| Crystal | Space group | System | Method | Result |
|---|---|---|---|---|
| InGaPSb | Pmm2, orthorhombic | - | SevenNet-0 (machine-learned potential) | average volume per atom 28 Å³/atom |
| Pb2NI | R-3m | - | PET-MAD-S 1.6 (machine-learned potential) | lowest optical phonon frequency at Γ (imaginary shown as negative) 47.80 cm⁻¹ |
| K₂Li₈TaNbO₁₀ | P1, triclinic | +0.8% biaxial strain parallel to (010) | SevenNet-0 (machine-learned potential) | average volume per atom 12 Å³/atom |
| B2 NiAl | Pm3̄m, cubic | under uniaxial strain of +1.2% in the [001] direction | MACE-MPA-0 (machine-learned potential) | lowest optical phonon frequency at Γ (imaginary shown as negative) 272.9 cm⁻¹ |